{"compound": "Ag2MnP2S6", "space_group": "C2/c", "method": "r2SCAN+rVV10", "repeat distance per layer in the bulk [angstrom]": 6.56, "distance of closest approach between atoms of different layers [angstrom]": 3.33}
{"compound": "LaTe3", "space_group": "Cmcm", "method": "r2SCAN+rVV10", "repeat distance per layer in the bulk [angstrom]": 13.31, "distance of closest approach between atoms of different layers [angstrom]": 4.35}
{"compound": "BaNiIn", "space_group": "P2_1/m", "method": "r2SCAN+rVV10", "repeat distance per layer in the bulk [angstrom]": 7.87, "distance of closest approach between atoms of different layers [angstrom]": 4.36}
{"compound": "CuAsS2", "space_group": "Pnma", "method": "r2SCAN+rVV10", "repeat distance per layer in the bulk [angstrom]": 7.15, "distance of closest approach between atoms of different layers [angstrom]": 3.09}
{"compound": "GaSBr", "space_group": "Pca2_1", "method": "r2SCAN+rVV10", "repeat distance per layer in the bulk [angstrom]": 8.06, "distance of closest approach between atoms of different layers [angstrom]": 3.84}
{"compound": "Pd2ZrSe3", "space_group": "P2_1/m", "method": "r2SCAN+rVV10", "repeat distance per layer in the bulk [angstrom]": 5.92, "distance of closest approach between atoms of different layers [angstrom]": 3.50}
{"compound": "BaFeP", "space_group": "P4/nmm", "method": "r2SCAN+rVV10", "repeat distance per layer in the bulk [angstrom]": 10.05, "distance of closest approach between atoms of different layers [angstrom]": 5.04}
{"compound": "C4H6NiO6", "space_group": "P2_1/c", "method": "r2SCAN+U+rVV10", "repeat distance per layer in the bulk [angstrom]": 4.72, "distance of closest approach between atoms of different layers [angstrom]": 1.68}
{"compound": "C32H28N4NiO8", "space_group": "P-1", "method": "r2SCAN+rVV10", "repeat distance per layer in the bulk [angstrom]": 3.12, "distance of closest approach between atoms of different layers [angstrom]": 1.88}
{"compound": "Rh2TeSeBr2", "space_group": "Cm", "method": "r2SCAN+rVV10", "repeat distance per layer in the bulk [angstrom]": 5.91, "distance of closest approach between atoms of different layers [angstrom]": 3.62}
{"compound": "SrGa2UCl8", "space_group": "P2/m", "method": "r2SCAN+rVV10", "repeat distance per layer in the bulk [angstrom]": 4.83, "distance of closest approach between atoms of different layers [angstrom]": 3.17}
{"compound": "YTe5", "space_group": "Cmcm", "method": "r2SCAN+rVV10", "repeat distance per layer in the bulk [angstrom]": 7.90, "distance of closest approach between atoms of different layers [angstrom]": 4.26}
{"compound": "RhGeS3", "space_group": "C2/m", "method": "r2SCAN+rVV10", "repeat distance per layer in the bulk [angstrom]": 9.65, "distance of closest approach between atoms of different layers [angstrom]": 3.40}
{"compound": "C6H10CdN4O8S2", "space_group": "P2_1/c", "method": "r2SCAN+rVV10", "repeat distance per layer in the bulk [angstrom]": 8.58, "distance of closest approach between atoms of different layers [angstrom]": 2.12}
{"compound": "C12H20CuN12Na2O18", "space_group": "P-1", "method": "r2SCAN+rVV10", "repeat distance per layer in the bulk [angstrom]": 5.23, "distance of closest approach between atoms of different layers [angstrom]": 1.70}
{"compound": "BaSr3Ni", "space_group": "I4mm", "method": "r2SCAN+rVV10", "repeat distance per layer in the bulk [angstrom]": 6.22, "distance of closest approach between atoms of different layers [angstrom]": 4.27}
{"compound": "Au2(SeO3)2(SeO4)", "space_group": "Cmc2_1", "method": "r2SCAN+rVV10", "repeat distance per layer in the bulk [angstrom]": 4.13, "distance of closest approach between atoms of different layers [angstrom]": 2.97}
{"compound": "LiTiCl4", "space_group": "P2/m", "method": "r2SCAN+U+rVV10", "repeat distance per layer in the bulk [angstrom]": 5.79, "distance of closest approach between atoms of different layers [angstrom]": 3.60}
{"compound": "C20H20CoN2O8", "space_group": "P-1", "method": "r2SCAN+rVV10", "repeat distance per layer in the bulk [angstrom]": 4.21, "distance of closest approach between atoms of different layers [angstrom]": 1.96}
{"compound": "GaSnS3", "space_group": "P2_1", "method": "r2SCAN+rVV10", "repeat distance per layer in the bulk [angstrom]": 9.79, "distance of closest approach between atoms of different layers [angstrom]": 3.70}
{"compound": "Lu(OH)2Br", "space_group": "P2_1/m", "method": "r2SCAN+rVV10", "repeat distance per layer in the bulk [angstrom]": 6.60, "distance of closest approach between atoms of different layers [angstrom]": 2.62}
{"compound": "AuF2", "space_group": "Cmce", "method": "r2SCAN+rVV10", "repeat distance per layer in the bulk [angstrom]": 2.96, "distance of closest approach between atoms of different layers [angstrom]": 2.91}
{"compound": "Ho(NO3)3", "space_group": "P2_1/c", "method": "r2SCAN+rVV10", "repeat distance per layer in the bulk [angstrom]": 10.83, "distance of closest approach between atoms of different layers [angstrom]": 2.89}
{"compound": "BaCaIrGa", "space_group": "R3m", "method": "r2SCAN+rVV10", "repeat distance per layer in the bulk [angstrom]": 7.95, "distance of closest approach between atoms of different layers [angstrom]": 4.64}
{"compound": "K2NpI6", "space_group": "R-3", "method": "r2SCAN+rVV10", "repeat distance per layer in the bulk [angstrom]": 6.60, "distance of closest approach between atoms of different layers [angstrom]": 4.07}
{"compound": "HgTe", "space_group": "Pnma", "method": "r2SCAN+rVV10", "repeat distance per layer in the bulk [angstrom]": 4.60, "distance of closest approach between atoms of different layers [angstrom]": 3.46}
{"compound": "In3SCl7", "space_group": "P3m1", "method": "r2SCAN+rVV10", "repeat distance per layer in the bulk [angstrom]": 5.91, "distance of closest approach between atoms of different layers [angstrom]": 3.62}
{"compound": "PbSnS2", "space_group": "Pmc2_1", "method": "r2SCAN+rVV10", "repeat distance per layer in the bulk [angstrom]": 5.72, "distance of closest approach between atoms of different layers [angstrom]": 3.35}
{"compound": "In(SeH)Se", "space_group": "Cc", "method": "r2SCAN+rVV10", "repeat distance per layer in the bulk [angstrom]": 6.88, "distance of closest approach between atoms of different layers [angstrom]": 3.36}
{"compound": "TaTe2", "space_group": "Pnma", "method": "r2SCAN+rVV10", "repeat distance per layer in the bulk [angstrom]": 6.76, "distance of closest approach between atoms of different layers [angstrom]": 3.72}
{"compound": "ZnNi2Te3", "space_group": "P2_1/m", "method": "r2SCAN+rVV10", "repeat distance per layer in the bulk [angstrom]": 6.79, "distance of closest approach between atoms of different layers [angstrom]": 3.71}
{"compound": "Sr3Rh", "space_group": "Cmcm", "method": "r2SCAN+rVV10", "repeat distance per layer in the bulk [angstrom]": 6.88, "distance of closest approach between atoms of different layers [angstrom]": 4.32}